First-principles data

| Crystal | System | Functional | Remark | ⁶⁹Ga isotropic hyperfine coupling [MHz] | ⁶⁹Ga anisotropic hyperfine parameter b (A∥ = a + 2b) [MHz] |
|---|---|---|---|---|---|
| hexagonal GaN | Mn on the Ga site adjacent to an interstitial F atom (Mn_Ga–F_i), charge 0, spin 3/2, about Cs symmetry, nucleus: Ga with 4 N at 1.95 to 2.05 Å and 1 F at 2.04 Å, 3.15 Å from the atom with the most spin, mean of 2 alike | HSE06 | the isotropic part lacks core polarization | 14.6 | 1.44 |